Computed values

| Formula | Space group | System | Theory | Result |
|---|---|---|---|---|
| Sr2AlGaSn2H2 | P3m1 | - | DSH | calculated energy gap 0.83 eV |
| orthorhombic SbB2NAs2 | Imm2 | at 1 GPa | MS-B86bl | electronic DOS in a window of about ±0.2 eV centered on the Fermi energy 0.224 states/eV per atom |
| tetragonal RuNi2Ga | P4/mmm | - | LDA | electronic DOS in a window of about ±0.2 eV centered on the Fermi energy 1.242 states/eV per atom; mean Fermi velocity ⟨vF⟩ 2.542 10⁵ m/s; maximum spin magnetic moment on a single atom 0.000 μB |
| TaW4Ru4 | I4/mmm | - | r2SCAN+rVV10 | electronic DOS in a window of about ±0.2 eV centered on the Fermi energy 0.883 states/eV per atom |